Calculated properties

Q: What does DFT (r2SCAN) give for the (331) facet of Pd2CuAl (Fm-3m)?
A: The work function Φ is 4.58 eV.

Q: What does DFT (r2SCAN) give for the (001) surface of Sc2TaN2 (P4/nmm)?
A: The surface energy per unit area is 1.63 J m-2.

Task: estimate the DFT (r2SCAN) result for CmBO3 (R-3c).
Answer: compression modulus 135 GPa

Q: What does r²SCAN+rVV10 give for the (11-20) facet of PtSnI6 (R-3)?
A: The surface energy per unit area is 0.18 J m-2.